First-principles data

Formula	Space group	Functional	Remark	Effective mass of electrons [m₀]
CsRbCaFI3	Imm2	DFT-r2SCAN	-	0.37
tetragonal KAuH3	I4/mmm, tetragonal	DFT-PBEsol	doubtful	0.18
cubic LiTaRuSn	F-43m, cubic	WC	-	0.43
trigonal AlGeTe3	P-31m, trigonal	rev-vdW-DF2	-	0.09
tetragonal ZrSi4C5	I-4, tetragonal	LAK	-	1.02
monoclinic PbHgSTe	Cm, monoclinic	DFT-r2SCAN	-	0.21
CaTlO6Cl	P312	GAM	-	0.41
Cs2PdS2	Immm	mBEEF	-	1.48
monoclinic Pb3Zn2S2Te3	Cm, monoclinic	TASK	-	0.56
hexagonal RbLuO2	P6_3/mmc, hexagonal	DFT-r2SCAN	-	0.58
BeCd3Te3Se	R3m	MS2	-	0.13
tetragonal ordered Sr0.75Ca0.25Br2	I4/mmm, tetragonal	DFT-PBEsol	-	0.35
cubic RbKNaP	F-43m, cubic	SCAN+rVV10	-	0.18
tetragonal Sr2SiO4 (distrontium silicate)	I4/mmm, tetragonal	DFT-PBEsol	-	0.53
ScZn3GaO6	R3m	r²SCAN+D3(BJ)	-	0.32
rhombohedral SnPbHf2O6	R3m, rhombohedral	DFT-r2SCAN	-	0.38
monoclinic ordered Sc0.5Al0.25Ga0.25N	C2/m, monoclinic	HISS	doubtful	0.42
orthorhombic SrSiN2	Cmce, orthorhombic	MS-PBEl	-	0.42
trigonal SnBi4Se7	P-3m1, trigonal	DFT (LDA)	doubtful: the gap is so narrow that the bands may be inverted	0.12
tetragonal KBiHf2O6	P4mm, tetragonal	DFT-r2SCAN	-	1.37
orthorhombic FrLiZnTeSe	C222_1, orthorhombic	DFT-PBEsol	-	0.15
SrCaCdTeO6	Cm	DFT-PBEsol	-	0.39
trigonal Li3H2F	P-3m1, trigonal	DFT-r2SCAN	-	0.52
triclinic Cu2TlAlSe2S2	P1, triclinic	DFT-r2SCAN	doubtful: the gap is so narrow that the bands may be inverted	0.08
hexagonal KAuCl2	P6_3/mmc, hexagonal	DFT-r2SCAN	-	0.70
monoclinic Sc2CuAgSn2S6	Cm, monoclinic	DFT-r2SCAN	-	0.49
rhombohedral La6MoS12	R-3, rhombohedral	DFT-r2SCAN	doubtful	1.14
CaMgRb2I6	Pm	r²SCAN+rVV10	-	0.45
CsBiS2	R3m	PBEsol+D3(BJ)	-	0.22
tetragonal Na2ZnSiTe4	I-4, tetragonal	r²SCAN+rVV10	-	1.13
monoclinic BiSbSeTe2	P2/m, monoclinic	r²SCAN+rVV10	-	0.10
tetragonal ordered InP0.4As0.6	I-4m2, tetragonal	HISS	-	0.06